rutile SnO2 [No. 136], point defect Fe(Sn), total magnetic moment 4 μB for q = 0 and 5 μB for q = -1 / DD-r²SCAN (remark: from an extrapolated curve; such barriers missed their lab check, and real ones can be far lower) / classical capture barrier from the configuration-coordinate curves (hole capture at charge -1) 0.05 eV
monoclinic ZrO2, point defect Ba(Zr), total magnetic moment 2 μB for q = +2 and 1 μB for q = +1 / HISS (remark: the same atoms are lower as another defect; the host also self-traps holes; from an extrapolated curve; such barriers missed their lab check, and real ones can be far lower) / classical capture barrier from the configuration-coordinate curves (hole capture at charge +1) 0.02 eV / Marcus capture barrier (hole capture at charge +1) 0.03 eV
monoclinic HfO2 [P21/c], interstitial H next to interstitial O, net spin 1 μB at charge 0 and 0 μB at charge -1 / DFT-HSE06 (remark: one charge is never the lowest (negative U); the host also self-traps holes; from an extrapolated curve; such barriers missed their lab check, and real ones can be far lower) / classical capture barrier from the configuration-coordinate curves (hole capture at charge -1) 0.01 eV
AlN, Zn(Al)-v(N), total magnetic moment 0 μB for q = 0 and 1 μB for q = -1 / DFT-r2SCAN (remark: such barriers missed their lab check, and real ones can be far lower) / classical capture barrier from the configuration-coordinate curves (electron capture at charge 0) 0.01 eV / Marcus capture barrier (electron capture at charge 0) 0.01 eV
GaN, B(Ga)-Li(Ga), N↑ − N↓ equivalent to 1 μB at q = +1 and 0 μB at q = 0, higher-lying local minimum at q = 0 / DFT-r2SCAN (remark: the same atoms are lower as another defect; the spin is unsure; the carrier changes its orbital on the way; from an extrapolated curve; such barriers missed their lab check, and real ones can be far lower) / classical capture barrier from the configuration-coordinate curves (hole capture at charge 0) 0.01 eV
3C-SiC [F-43m], Au on Si's site, net spin 2 μB at charge -1 and 1 μB at charge -2 / DFT-HSE06 (remark: the spin is unsure; such barriers missed their lab check, and real ones can be far lower) / classical capture barrier from the configuration-coordinate curves (electron capture at charge -1) 0.03 eV / Marcus capture barrier (electron capture at charge -1) 0.03 eV
InGaZnO4 [No. 10], Si(Ga)-v(Ga), cation-ordered cell, M = 1 μB at charge +1, M = 0 μB at charge 0 / DFT-HSE06 (remark: one charge is never the lowest (negative U); the carrier changes its orbital on the way; from an extrapolated curve; such barriers missed their lab check, and real ones can be far lower) / classical capture barrier from the configuration-coordinate curves (hole capture at charge 0) 0.01 eV
ZrSiO4 [I41/amd], Al on Si's site, net spin 2 μB at charge +1 and 1 μB at charge 0 / DD-r²SCAN (remark: the same atoms are lower as another defect; the carrier changes its orbital on the way; from an extrapolated curve; such barriers missed their lab check, and real ones can be far lower) / classical capture barrier from the configuration-coordinate curves (hole capture at charge 0) 0.02 eV / Marcus capture barrier (hole capture at charge 0) 0.02 eV
quartz-type GeO2, point defect v(O), N↑ − N↓ equivalent to 1 μB at q = +1 and 0 μB at q = 0, higher-lying local minimum at q = +1 / DD-r²SCAN (remark: one charge is never the lowest (negative U); such barriers missed their lab check, and real ones can be far lower) / classical capture barrier from the configuration-coordinate curves (electron capture at charge +1) 1.52 eV / Marcus capture barrier (electron capture at charge +1) 1.95 eV / classical capture barrier from the configuration-coordinate curves (hole capture at charge 0) 0.31 eV / Marcus capture barrier (hole capture at charge 0) 0.05 eV
diamond cubic Si [Fd-3m], B on Si's site next to interstitial Si, net spin 0 μB at charge +1 and 1 μB at charge 0 / DD-r²SCAN (remark: one charge is never the lowest (negative U); the carrier changes its orbital on the way; from an extrapolated curve; such barriers missed their lab check, and real ones can be far lower) / classical capture barrier from the configuration-coordinate curves (electron capture at charge +1) 0.12 eV / Marcus capture barrier (electron capture at charge +1) 0.07 eV / Marcus capture barrier (hole capture at charge 0) 0.02 eV
HfZrO4 [No. 7], Mg(Hf)-H(i), total magnetic moment 1 μB for q = -2 and 0 μB for q = -3 / DFT-HSE06 (remark: one charge is never the lowest (negative U); the pair isn't bound at some charges; one vibration describes it poorly; from an extrapolated curve; such barriers missed their lab check, and real ones can be far lower) / classical capture barrier from the configuration-coordinate curves (electron capture at charge -2) 0.28 eV / Marcus capture barrier (electron capture at charge -2) 0.01 eV
tetragonal SrTiO3 [I4/mcm], Pd on Ti's site, net spin 1 μB at charge -1 and 2 μB at charge -2 / DFT-HSE06 (remark: the carrier changes its orbital on the way; depends on the cell's size; may include a distortion of the host itself; from an extrapolated curve; such barriers missed their lab check, and real ones can be far lower) / classical capture barrier from the configuration-coordinate curves (hole capture at charge -2) 0.25 eV